[r2SCAN+rVV10] Ta(NMe2)5 adsorbed on bare hexagonal La2O3(0001), coverage 0.83 per nm², intact: largest change in C-H bond length on adsorption = 0.012 angstrom
[DFT-r2SCAN] amorphous In-Ga-Zn oxide (In:Ga:Zn = 2:1:3), O atom (bonded to 2 In, 1 Ga and 1 Zn; 3.39 Å from the defect) at an O vacancy (charge +2; the missing O was bonded to 3 In and 1 Zn; nearest metals In at 2.3 Å, In at 2.3 Å, In at 2.4 Å, Zn at 2.8 Å and Zn at 3.3 Å) (remark: not checked against measurements; a learned potential made the glass; without the cell's charged background, about 0.2 eV higher per unit of positive charge; with the core hole its sign may differ): initial-state contribution to the O 1s binding energy shift from the average over O atoms in the defect-free film = 0.31 eV, initial-state chemical shift of the O 1s XPS binding energy from the same atom's defect-free value = -0.03 eV
[rev-vdW-DF2] atomic Si adsorbed on Si-terminated Mo3Si(110) precovered with 17.7 Si per nm², slab cell with a surface area of 1.35 nm² (remark: the surface itself rearranges; the search may have missed a lower arrangement of the layer): shortest adsorbate-surface Si-Si bond length = 2.46 angstrom
[r2SCAN+rVV10] wurtzite Al₀.₆₇Sc₀.₃₃N(0001) film sandwiched between two Mo(110) electrodes under short-circuit boundary conditions, 8 cation planes thick, ordered alloy with zigzag chains of the rarer cation, bcc Mo strained to fit the film, abrupt single-domain model, polarized from bottom to top, with one N moved from the film's outermost layer into the electrode at the top interface, one per 83 Å², neutral cell, planes counted from the interface that the polarization points away from (remark: not checked against measurements): average Bader charge of the cations in cation plane 7 = 2.22 e, average Bader charge of the cations in cation plane 8 = 1.83 e
[rev-vdW-DF2] bare Ir(111), ordered monolayer of the thiol C11H24S (R-SH → RS* + ½ H2, R = undecyl), 4.49 molecules per nm², 2 per cell (remark: this kind of calculation missed its lab check; such tilts were far too large): average inclination of the tails to the substrate normal = 37.5 degrees
[PBEsol on r2SCAN geometries] HfC (hafnium carbide) (Fm-3m), calcium diffusion by exchange with a vacancy, Hf-substitutional, in a pair with V_Hf, rich limits at Δμi = 0 or zero vacancy formation energy, whichever is reached first, without other compounds (remark: the same calculation in r2SCAN missed its lab check; an upper bound; a lower path may be missing; diffusion in real samples may be far faster): Hf-rich activation energy for diffusion via equilibrium vacancies = 11.78 eV, C-rich activation energy for diffusion via equilibrium vacancies = 10.56 eV
[PBE0-D3(BJ)//ωB97X-D3(BJ)] gas-phase ion-pair formation e⁻ + CoCp(PMe3) → Co(PMe3)⁺ + Cp⁻ + e⁻ (remark: not checked against measurements): 0 K thermochemical limit for the reaction = 7.32 eV
[G0W0@ωB97X-D3(BJ)//ωB97X-D3(BJ)] gaseous BHI, name: hydridoiodoboron (remark: not checked against measurements): electron binding energy of occupied level 7, numbered downward from the highest with degenerate levels taken together = 16.2 eV, electron binding energy of occupied level 8, numbered downward from the highest with degenerate levels taken together = 16.9 eV, electron binding energy of occupied level 9, numbered downward from the highest with degenerate levels taken together = 22.1 eV
[r2SCAN with HSE06 band edges] Al₇BN₈ (Cm), cobalt on the boron site (Co(B)), alloy with ordered site occupancies, growth conditions best suited to forming the defect, μ_Co − μ_Co(elemental) = 0 eV, μ_B − μ_B(elemental) = -1.72 eV (remark: the host itself is unstable; the chemical potentials are unsure; not checked against measurements): formation energy (EF = Eg/2) = -0.50 eV
[optB88-vdW//rev-vdW-DF2] atomic Cl on Cl-precovered Ru(0001) (5.9 Cl/nm²), slab cell with a surface area of 1.02 nm² (remark: the same calculation in rev-vdW-DF2 missed its lab check on clean surfaces): E_ads (negative if bound) = -3.39 eV, adsorption energy difference from the bare surface (positive if weaker) = 0.54 eV
[DFT-r2SCAN] diamond cubic Si (Fd-3m), In on Si's site next to Pt on Si's site, net spin 1 μB at charge 0 and 0 μB at charge -1 (remark: such barriers missed their lab check, and real ones can be far lower): Marcus-theory energy barrier to electron capture, initial charge 0 = 0.01 eV, Marcus-theory energy barrier to hole capture, initial charge -1 = 0.34 eV
[r2SCAN+rVV10] otherwise adsorbate-free InN(11-20) surface, reaction C2H5* + H* → C2H6(g) (recombinative desorption) at two bonded surface atoms (In-C2H5 and N-H), in-plane supercell area 1.40 nm²: ΔZPE‡ = -0.04 eV, zero-point vibrational energy (ZPVE) correction to the reaction energy for forming the separated products = -0.02 eV
[DFT-HSE06] zinc-blende boron nitride, magnesium on the boron site paired with magnesium on the boron site (Mg(B)–Mg(B)), charge -1, spin 1/2, about C2v symmetry, nucleus: N with 2 B at 1.46 Å and 2 Mg at 1.86 Å, with the most spin (remark: the sign means little, as η is near 1): ¹⁴N nuclear quadrupole coupling constant = -3.62 MHz, quadrupole asymmetry parameter = 0.94
[optB88-vdW//rev-vdW-DF2] the reaction Ni(tmeda)Cl2* + Si* → Ni(tmeda)Cl* + SiCl* on Ni/Si-terminated NiSi(010) (axes b < a < c), tmeda: tetramethylethylenediamine (remark: the same calculation in rev-vdW-DF2 missed its lab check; a lower minimum lies just before the saddle; only an estimate, as no saddle converged; further bonds break past the saddle): activation barrier from reactants adsorbed at infinite separation = 0.10 eV
[RPBE//r2SCAN+rVV10] 3C-SiC(001) (2×1), H-covered apart from the site, reaction CH3* + H* → CH4(g) (recombinative desorption) at the two atoms of one dimer (Si-CH3 and Si-H), in-plane supercell area 1.52 nm² (remark: r2SCAN+rVV10 missed its lab check on barriers; a higher saddle may lie on the way; other bonds change too): activation barrier = 3.37 eV, reverse barrier from the adsorbed products = 1.22 eV
[DFT-PBEsol] adsorbed Nb cluster of size n = 4 on Rh(111), lowest-energy structure found, unreacted with the surface (remark: the same calculation in r2SCAN+rVV10 missed its lab check; the program warned about an electronic state): energy released per atom on forming the adsorbed cluster from free gas-phase atoms (positive if exothermic) = 7.38 eV